Simulation summary

We ran PET-MAD-S 1.6 (machine-learned potential) on ZrMoN$_{2}$ (zirconium molybdenum nitride) [No. 187] and found that its enthalpy of formation is -1.07 eV/atom.

We ran vdW-DF2 on TlVP$_{2}$Br$_{2}$ [No. 187] (remark: doubtful: it includes the strain energy of another functional's geometry) and found that its enthalpy of formation is -0.51 eV/atom.

When the Ti-Cr-Mo-Al compound Ti$_{2}$CrMoAl$_{12}$ [No. 123] is calculated with DFT-PBE (remark: doubtful: it includes the strain energy of another functional's geometry), the enthalpy of formation is -0.31 eV/atom.

When PdNiGe (palladium nickel germanide) [No. 194] is calculated with PET-OMat-S (machine-learned potential), the enthalpy of formation is -0.23 eV/atom.

When Na$_{3}$ScF$_{2}$Cl$_{4}$ [No. 139] is calculated with MS2 (remark: doubtful: it includes the strain energy of another functional's geometry), the enthalpy of formation is -2.36 eV/atom.

When the Ca-Mg-Bi compound CaMg$_{2}$Bi$_{2}$ [No. 164] is calculated with SevenNet-l3i5 (machine-learned potential), the enthalpy of formation is -0.52 eV/atom.

We ran MACE-MPA-0 (machine-learned potential) on La2Si3O9 [P63/m] and found that its enthalpy of formation is -3.28 eV/atom.

We ran DFT-PBEsol on HfMoN$_{2}$ (hafnium molybdenum nitride) [No. 164] (P-3m1 order with 8% unlike pairs) and found that its enthalpy of formation is -1.03 eV/atom.

When ordered Si$_{0.5}$Ge$_{2.5}$P$_{4}$ [No. 6] is calculated with DFT-PBEsol, the enthalpy of formation is 0.20 eV/atom.

When Na$_{2}$AuInP$_{2}$ (sodium gold indium phosphide) [No. 115] is calculated with MS2, the enthalpy of formation is -0.25 eV/atom.

We ran MACE-MPA-0 (machine-learned potential) on BaZrNi8Sn2 [Cmmm] and found that its enthalpy of formation is -0.14 eV/atom.

When AlTaO$_{4}$ (aluminum tantalum oxide) [No. 65] is calculated with r2SCAN+rVV10 (remark: doubtful: it includes the strain energy of another functional's geometry), the enthalpy of formation is -3.25 eV/atom.

We ran DFT (r2SCAN) on ordered Ti$_{0.5}$Hf$_{0.5}$GeSi [No. 5] and found that its enthalpy of formation is -0.42 eV/atom.

We ran DFT-PBEsol on AuBiSn2O6 [Pmm2] and found that its enthalpy of formation is -1.12 eV/atom.

We ran PBE+D3(BJ) on WReSe4 [P-6m2] and found that its enthalpy of formation is -0.32 eV/atom.

We ran DFT-PBE on Ge7SnS4Se4 [Cmmm] (remark: doubtful: it includes the strain energy of another functional's geometry) and found that its enthalpy of formation is -0.21 eV/atom.

When the Ca-Zn-Co-Al compound CaZnCo$_{2}$Al$_{8}$ [No. 65] is calculated with MACE-MPA-0 (machine-learned potential), the enthalpy of formation is -0.34 eV/atom.

We ran optB88-vdW on InAlAsCl [No. 160] and found that its enthalpy of formation is -0.57 eV/atom.

When NaMgSb (sodium magnesium antimonide) [No. 129] is calculated with MACE-MPA-0 (machine-learned potential), the enthalpy of formation is -0.51 eV/atom.

When the Co-Au-Sn compound CoAuSn$_{8}$ [No. 21] is calculated with DFT-PBEsol, the enthalpy of formation is -0.13 eV/atom.

We ran PET-OMAD-S (machine-learned potential) on TiSiC$_{2}$ [No. 156] and found that its enthalpy of formation is -0.14 eV/atom.

When the Pd-Co compound PdCo$_{3}$ [No. 65] is calculated with DFT (LDA) (remark: doubtful: it includes the strain energy of another functional's geometry), the enthalpy of formation is 0.16 eV/atom.

When the Cd-Mg-Bi compound CdMg$_{2}$Bi$_{2}$ [No. 164] is calculated with SevenNet-l3i5 (machine-learned potential), the enthalpy of formation is -0.09 eV/atom.

When MgCuGe$_{2}$O$_{4}$ [No. 6] is calculated with DFT-PBE, the enthalpy of formation is -1.26 eV/atom.

When SrHgPI [No. 25] is calculated with DFT-PBE, the enthalpy of formation is -0.76 eV/atom.

When ordered Pt$_{2}$Ge$_{0.5}$Si$_{0.5}$ [No. 31] is calculated with SevenNet-0 (machine-learned potential) (remark: doubtful: it relaxed to a cell whose proportions differ from the given one's by over 8%), the enthalpy of formation is -0.51 eV/atom.

We ran revPBE on ordered GaAs$_{0.25}$Sb$_{0.75}$ [No. 115] (remark: doubtful: it includes the strain energy of another functional's geometry) and found that its enthalpy of formation is -0.21 eV/atom.

When ordered W$_{0.5}$Mo$_{0.5}$N [No. 164] is calculated with DFT (r2SCAN) (remark: doubtful: it includes the strain energy of another functional's geometry), the enthalpy of formation is -0.40 eV/atom.

In experiments on YAlO3 (perovskite, Pnma), the formation enthalpy is -1813.4 kJ/mol (298 K). We ran DFT (r2SCAN) on cubic perovskite YAlO$_{3}$ and found that its enthalpy of formation is -3.58 eV/atom.

When Sc$_{2}$Ge$_{2}$Te$_{5}$ [No. 164] is calculated with r2SCAN+rVV10, the enthalpy of formation is -0.77 eV/atom.

Measurements on BaMoO3 (Pm-3m) find a formation enthalpy of -1234 kJ/mol, or -2.558 eV/atom. We ran DFT (LDA) on cubic BaMoO$_{3}$ (remark: doubtful: it includes the strain energy of another functional's geometry) and found that its enthalpy of formation is -2.81 eV/atom.

When ordered CuGa$_{0.5}$Al$_{0.5}$O$_{2}$ [No. 164] is calculated with DFT-PBEsol, the enthalpy of formation is -1.74 eV/atom.